compound  symmetry  theory  remark  energy relative to the composition-weighted average of TaCo2 and TaNi2 in their Fd-3m forms [meV/atom]
Ta2CoNi3  R-3m  PBEsol+SOC  doubtful: it includes the strain energy of another functional's geometry  -10.31
TaCoNi  Imma  SevenNet-l3i5 (machine-learned potential)  doubtful: the cell and its end members may not have kept one structure  -12.87